Relaxed structures from a DFT study of a neutral N atom on Si's site in clean Si(001)-2×1, with its top two layers of Ge

They can include metastable forms and reference structures, such as a clean host or a free molecule. Learned potentials proposed many of the starting structures, and made any amorphous part.

A slab (Ge32H32NSi191, net moment 1 μB), relaxed in r2SCAN+rVV10 with the first 64 atoms held:
256
Lattice="15.3748 0 0 0 15.3748 0 0 0 32.5" pbc="T T F"
H 1.133 1.922 6
H 2.711 1.922 6
H 4.977 1.922 6
H 6.554 1.922 6
H 8.82 1.922 6
H 10.398 1.922 6
H 12.664 1.922 6
H 14.242 1.922 6
H 1.133 5.766 6
H 2.711 5.766 6
H 4.977 5.766 6
H 6.554 5.766 6
H 8.82 5.766 6
H 10.398 5.766 6
H 12.664 5.766 6
H 14.242 5.766 6
H 1.133 9.609 6
H 2.711 9.609 6
H 4.977 9.609 6
H 6.554 9.609 6
H 8.82 9.609 6
H 10.398 9.609 6
H 12.664 9.609 6
H 14.242 9.609 6
H 1.133 13.453 6
H 2.711 13.453 6
H 4.977 13.453 6
H 6.554 13.453 6
H 8.82 13.453 6
H 10.398 13.453 6
H 12.664 13.453 6
H 14.242 13.453 6
Si 0 1.922 6.968
Si 3.844 1.922 6.968
Si 7.687 1.922 6.968
Si 11.531 1.922 6.968
Si 0 5.766 6.968
Si 3.844 5.766 6.968
Si 7.687 5.766 6.968
Si 11.531 5.766 6.968
Si 0 9.609 6.968
Si 3.844 9.609 6.968
Si 7.687 9.609 6.968
Si 11.531 9.609 6.968
Si 0 13.453 6.968
Si 3.844 13.453 6.968
Si 7.687 13.453 6.968
Si 11.531 13.453 6.968
Si 0 0 8.327
Si 3.844 0 8.327
Si 7.687 0 8.327
Si 11.531 0 8.327
Si 0 3.844 8.327
Si 3.844 3.844 8.327
Si 7.687 3.844 8.327
Si 11.531 3.844 8.327
Si 0 7.687 8.327
Si 3.844 7.687 8.327
Si 7.687 7.687 8.327
Si 11.531 7.687 8.327
Si 0 11.531 8.327
Si 3.844 11.531 8.327
Si 7.687 11.531 8.327
Si 11.531 11.531 8.327
Si 1.922 0 9.676
Si 5.768 0 9.682
Si 9.607 0 9.677
Si 13.453 0 9.681
Si 1.923 3.843 9.674
Si 13.453 3.843 9.678
Si 5.785 3.875 9.708
Si 9.59 3.876 9.705
Si 1.922 7.687 9.672
Si 5.764 7.688 9.681
Si 9.611 7.687 9.677
Si 13.453 7.687 9.677
Si 1.923 11.531 9.674
Si 5.785 11.5 9.708
Si 9.59 11.498 9.705
Si 13.453 11.532 9.678
Si 1.924 1.922 11.025
Si 5.77 1.932 11.032
Si 9.606 1.932 11.022
Si 13.452 1.923 11.035
Si 1.923 5.767 11.022
Si 13.452 5.767 11.03
Si 1.923 9.608 11.022
Si 13.452 9.608 11.03
Si 5.77 13.443 11.032
Si 9.607 13.443 11.022
Si 1.924 13.452 11.026
Si 13.452 13.452 11.034
Si 5.811 5.817 11.096
Si 9.561 5.819 11.09
Si 5.811 9.559 11.096
Si 9.561 9.556 11.09
Si 0.006 1.922 12.381
Si 3.843 1.925 12.38
Si 11.523 1.925 12.381
Si 7.694 1.968 12.379
Si 0.005 5.766 12.377
Si 3.843 5.771 12.373
Si 11.522 5.772 12.373
Si 0.005 9.608 12.377
Si 3.843 9.604 12.373
Si 11.522 9.604 12.373
Si 3.843 13.45 12.38
Si 7.694 13.406 12.379
Si 0.006 13.452 12.381
Si 11.523 13.45 12.381
Si 7.689 6.022 12.56
Si 7.689 9.353 12.559
Si 0.012 -0.001 13.734
Si 3.842 0 13.731
Si 7.7 0 13.72
Si 11.524 0 13.731
Si 0.007 3.845 13.732
Si 3.841 3.85 13.731
Si 7.693 3.937 13.729
Si 11.513 3.85 13.731
Si 0.013 7.687 13.728
Si 3.94 7.688 13.72
N 7.689 7.686 13.713
Si 11.432 7.688 13.72
Si 7.694 11.437 13.729
Si 0.007 11.529 13.732
Si 3.842 11.525 13.731
Si 11.513 11.525 13.731
Si 6.041 7.687 14.859
Si 9.349 7.687 14.896
Si 1.929 0 15.102
Si 5.776 0 15.062
Si 9.608 0 15.097
Si 13.455 0 15.067
Si 1.924 3.846 15.098
Si 5.774 3.845 15.066
Si 9.595 3.845 15.101
Si 13.447 3.846 15.064
Si 1.975 7.687 15.084
Si 13.411 7.687 15.05
Si 1.924 11.528 15.098
Si 5.774 11.529 15.066
Si 9.596 11.529 15.1
Si 13.447 11.529 15.064
Si 5.833 5.819 16.325
Si 5.832 9.555 16.324
Si 5.774 1.921 16.409
Si 13.452 1.924 16.411
Si 1.934 5.774 16.449
Si 9.548 5.819 16.375
Si 13.446 5.774 16.402
Si 1.934 9.6 16.449
Si 9.548 9.555 16.374
Si 13.446 9.601 16.401
Si 5.774 13.454 16.41
Si 13.452 13.451 16.411
Si 1.927 1.924 16.46
Si 9.604 1.921 16.459
Si 1.927 13.451 16.46
Si 9.604 13.453 16.458
Si 3.915 5.8 17.727
Si 11.515 5.799 17.73
Si 3.915 9.574 17.727
Si 11.515 9.575 17.729
Si 3.878 1.926 17.786
Si 7.664 1.918 17.796
Si 11.551 1.926 17.785
Si 15.352 1.922 17.787
Si 7.664 5.767 17.782
Si 15.353 5.777 17.776
Si 7.664 9.607 17.781
Si 15.352 9.598 17.776
Si 3.877 13.448 17.786
Si 11.551 13.448 17.785
Si 7.664 13.457 17.796
Si 15.352 13.453 17.787
Si 3.876 -0.001 19.137
Si 11.552 0 19.136
Si 15.325 0 19.147
Si 7.665 3.847 19.138
Si 3.925 3.871 19.109
Si 11.56 3.87 19.11
Si 15.354 3.853 19.128
Si 3.884 7.687 19.123
Si 7.637 7.687 19.144
Si 11.544 7.687 19.123
Si 15.326 7.687 19.146
Si 3.925 11.503 19.11
Si 7.665 11.528 19.138
Si 11.56 11.504 19.11
Si 15.354 11.522 19.127
Si 7.638 0 19.158
Si 1.917 -0.001 20.415
Si 9.601 0 20.428
Si 9.622 3.849 20.419
Si 1.954 3.862 20.389
Si 1.923 7.687 20.407
Si 9.596 7.688 20.423
Si 1.953 11.513 20.39
Si 9.622 11.526 20.419
Si 13.462 3.86 20.546
Si 13.462 11.514 20.545
Si 5.744 -0.001 20.583
Si 13.428 -0.001 20.569
Si 5.792 3.85 20.574
Si 5.747 7.687 20.577
Si 13.423 7.687 20.562
Si 5.792 11.525 20.574
Si 1.939 1.936 21.727
Si 1.932 5.768 21.742
Si 1.933 9.606 21.742
Si 1.938 13.438 21.727
Si 9.615 1.927 21.753
Si 9.61 5.767 21.757
Si 9.61 9.608 21.757
Si 9.614 13.448 21.752
Si 13.445 1.934 21.929
Si 13.449 5.767 21.942
Si 13.449 9.607 21.942
Si 13.445 13.439 21.929
Si 5.767 1.926 21.954
Si 5.769 5.767 21.958
Si 5.769 9.607 21.958
Si 5.767 13.447 21.954
Ge 0.059 1.8 23.254
Ge 7.748 1.79 23.293
Ge 3.788 2.061 23.291
Ge 11.482 2.062 23.292
Ge 3.789 5.631 23.296
Ge 11.48 5.631 23.296
Ge 0.058 5.902 23.275
Ge 7.746 5.9 23.302
Ge 0.058 9.472 23.274
Ge 7.745 9.472 23.302
Ge 3.789 9.743 23.295
Ge 11.479 9.744 23.295
Ge 3.788 13.313 23.292
Ge 11.482 13.313 23.293
Ge 0.058 13.573 23.255
Ge 7.748 13.583 23.293
Ge 2.863 0 24.111
Ge 10.57 0 24.124
Ge 0.973 3.846 24.12
Ge 8.665 3.843 24.137
Ge 2.867 7.687 24.13
Ge 10.564 7.687 24.135
Ge 0.973 11.527 24.119
Ge 8.665 11.529 24.137
Ge 0.493 0 24.931
Ge 8.205 -0.001 24.976
Ge 3.333 3.843 24.983
Ge 11.032 3.844 24.986
Ge 0.498 7.687 24.967
Ge 8.2 7.687 24.989
Ge 3.334 11.53 24.983
Ge 11.032 11.529 24.985

A slab (Ge32H32NSi191, net moment 1 μB), relaxed in r2SCAN+rVV10 with the first 64 atoms held:
256
Lattice="15.3748 0 0 0 15.3748 0 0 0 32.5" pbc="T T F"
H 1.133 1.922 6
H 2.711 1.922 6
H 4.977 1.922 6
H 6.554 1.922 6
H 8.82 1.922 6
H 10.398 1.922 6
H 12.664 1.922 6
H 14.242 1.922 6
H 1.133 5.766 6
H 2.711 5.766 6
H 4.977 5.766 6
H 6.554 5.766 6
H 8.82 5.766 6
H 10.398 5.766 6
H 12.664 5.766 6
H 14.242 5.766 6
H 1.133 9.609 6
H 2.711 9.609 6
H 4.977 9.609 6
H 6.554 9.609 6
H 8.82 9.609 6
H 10.398 9.609 6
H 12.664 9.609 6
H 14.242 9.609 6
H 1.133 13.453 6
H 2.711 13.453 6
H 4.977 13.453 6
H 6.554 13.453 6
H 8.82 13.453 6
H 10.398 13.453 6
H 12.664 13.453 6
H 14.242 13.453 6
Si 0 1.922 6.968
Si 3.844 1.922 6.968
Si 7.687 1.922 6.968
Si 11.531 1.922 6.968
Si 0 5.766 6.968
Si 3.844 5.766 6.968
Si 7.687 5.766 6.968
Si 11.531 5.766 6.968
Si 0 9.609 6.968
Si 3.844 9.609 6.968
Si 7.687 9.609 6.968
Si 11.531 9.609 6.968
Si 0 13.453 6.968
Si 3.844 13.453 6.968
Si 7.687 13.453 6.968
Si 11.531 13.453 6.968
Si 0 0 8.327
Si 3.844 0 8.327
Si 7.687 0 8.327
Si 11.531 0 8.327
Si 0 3.844 8.327
Si 3.844 3.844 8.327
Si 7.687 3.844 8.327
Si 11.531 3.844 8.327
Si 0 7.687 8.327
Si 3.844 7.687 8.327
Si 7.687 7.687 8.327
Si 11.531 7.687 8.327
Si 0 11.531 8.327
Si 3.844 11.531 8.327
Si 7.687 11.531 8.327
Si 11.531 11.531 8.327
Si 1.925 0 9.677
Si 5.774 0 9.689
Si 9.609 0 9.683
Si 13.456 0 9.683
Si 1.923 3.839 9.672
Si 13.455 3.844 9.681
Si 5.776 3.851 9.688
Si 9.588 3.892 9.721
Si 1.921 7.687 9.673
Si 5.756 7.688 9.668
Si 9.616 7.687 9.674
Si 13.454 7.687 9.68
Si 1.922 11.536 9.672
Si 5.776 11.524 9.687
Si 9.588 11.482 9.721
Si 13.455 11.53 9.681
Si 1.938 1.921 11.029
Si 5.789 1.931 11.041
Si 9.621 1.938 11.028
Si 13.466 1.923 11.039
Si 1.912 5.761 11.016
Si 5.766 5.786 11.04
Si 13.446 5.767 11.037
Si 1.912 9.614 11.016
Si 5.766 9.589 11.04
Si 13.446 9.608 11.037
Si 5.789 13.444 11.041
Si 9.621 13.437 11.028
Si 1.938 13.453 11.029
Si 13.466 13.452 11.039
Si 9.546 5.849 11.12
Si 9.546 9.526 11.12
Si 0.024 1.922 12.387
Si 3.86 1.925 12.385
Si 11.541 1.927 12.389
Si 7.717 1.995 12.394
Si 0.007 5.764 12.383
Si 3.83 5.766 12.363
Si 11.525 5.779 12.395
Si 0.007 9.61 12.383
Si 3.83 9.609 12.363
Si 11.526 9.597 12.395
Si 7.717 13.38 12.394
Si 11.541 13.448 12.389
Si 0.024 13.452 12.387
Si 3.86 13.451 12.386
Si 7.587 6.093 12.512
Si 7.587 9.282 12.512
N 7.27 7.688 13.384
Si 0.034 0 13.741
Si 3.864 0 13.738
Si 7.727 0 13.726
Si 11.547 0 13.74
Si 0.039 3.844 13.741
Si 3.87 3.852 13.732
Si 11.551 3.852 13.743
Si 7.721 3.997 13.74
Si 0.066 7.687 13.733
Si 3.896 7.688 13.708
Si 7.721 11.378 13.74
Si 0.039 11.529 13.741
Si 3.87 11.524 13.732
Si 11.551 11.524 13.743
Si 11.589 7.688 13.756
Si 6.023 7.688 14.735
Si 1.952 0 15.11
Si 5.804 0 15.067
Si 9.635 0 15.111
Si 13.48 0 15.079
Si 1.962 3.846 15.106
Si 5.807 3.845 15.071
Si 13.488 3.845 15.08
Si 9.64 3.864 15.113
Si 1.991 7.687 15.099
Si 13.524 7.687 15.089
Si 1.962 11.529 15.106
Si 5.807 11.53 15.071
Si 9.64 11.51 15.113
Si 13.488 11.529 15.08
Si 9.778 7.687 15.211
Si 5.909 5.841 16.287
Si 5.908 9.534 16.288
Si 5.816 1.921 16.415
Si 13.493 1.923 16.428
Si 13.519 5.765 16.432
Si 13.518 9.61 16.432
Si 5.816 13.454 16.415
Si 13.494 13.452 16.427
Si 1.965 1.924 16.47
Si 9.646 1.929 16.465
Si 1.99 5.772 16.462
Si 9.693 5.757 16.504
Si 1.99 9.603 16.462
Si 9.692 9.617 16.503
Si 9.646 13.445 16.465
Si 1.966 13.451 16.47
Si 3.992 5.817 17.715
Si 3.991 9.558 17.715
Si 0.022 1.926 17.805
Si 3.922 1.921 17.791
Si 7.709 1.926 17.803
Si 11.597 1.923 17.804
Si 0.047 5.765 17.806
Si 7.725 5.772 17.784
Si 11.639 5.763 17.831
Si 0.047 9.61 17.806
Si 7.724 9.603 17.784
Si 11.638 9.61 17.831
Si 0.022 13.449 17.804
Si 7.709 13.449 17.803
Si 3.922 13.453 17.791
Si 11.597 13.451 17.804
Si 3.962 3.879 19.094
Si 3.973 7.687 19.138
Si 7.727 7.687 19.148
Si 3.962 11.495 19.094
Si 0.028 0 19.154
Si 3.953 0 19.155
Si 7.717 0 19.154
Si 11.631 -0.001 19.163
Si 0.014 3.846 19.167
Si 11.625 3.836 19.172
Si 7.693 3.853 19.154
Si 0.04 7.688 19.16
Si 11.651 7.687 19.182
Si 0.014 11.529 19.167
Si 7.693 11.522 19.153
Si 11.624 11.538 19.172
Si 1.994 0 20.428
Si 9.673 -0.001 20.442
Si 9.655 3.848 20.438
Si 2.003 3.862 20.4
Si 2.011 7.688 20.424
Si 9.681 7.687 20.443
Si 2.003 11.513 20.4
Si 9.655 11.526 20.437
Si 5.843 0 20.589
Si 13.529 0 20.593
Si 13.501 3.839 20.607
Si 5.803 3.85 20.579
Si 5.854 7.688 20.585
Si 13.545 7.687 20.607
Si 5.803 11.524 20.579
Si 13.501 11.535 20.606
Si 2.003 1.936 21.742
Si 2.002 13.439 21.742
Si 9.667 1.924 21.771
Si 1.995 5.766 21.76
Si 9.67 5.766 21.776
Si 1.996 9.61 21.759
Si 9.67 9.608 21.776
Si 9.667 13.449 21.771
Si 5.826 1.928 21.959
Si 13.52 1.917 21.979
Si 5.83 5.767 21.966
Si 13.518 5.763 21.982
Si 5.83 9.608 21.965
Si 13.518 9.611 21.982
Si 5.826 13.447 21.959
Si 13.52 13.457 21.979
Ge 3.853 1.793 23.301
Ge 11.536 1.788 23.314
Ge 0.14 2.058 23.294
Ge 7.799 2.061 23.309
Ge 0.13 5.625 23.308
Ge 7.802 5.63 23.314
Ge 3.855 5.9 23.309
Ge 11.538 5.902 23.32
Ge 3.856 9.475 23.309
Ge 11.538 9.474 23.32
Ge 0.131 9.746 23.306
Ge 7.802 9.745 23.315
Ge 0.139 13.312 23.294
Ge 7.799 13.314 23.309
Ge 3.853 13.582 23.3
Ge 11.536 13.588 23.313
Ge 8.708 0 24.144
Ge 1.049 7.685 24.141
Ge 2.937 11.529 24.15
Ge 1.065 15.373 24.127
Ge 2.937 3.845 24.15
Ge 10.617 3.844 24.152
Ge 8.716 7.687 24.154
Ge 10.617 11.532 24.153
Ge 3.417 0 24.984
Ge 11.073 0 24.998
Ge 0.572 3.837 24.998
Ge 8.25 3.843 25.003
Ge 3.409 7.687 24.996
Ge 11.081 7.688 25.007
Ge 0.573 11.533 24.997
Ge 8.25 11.532 25.003
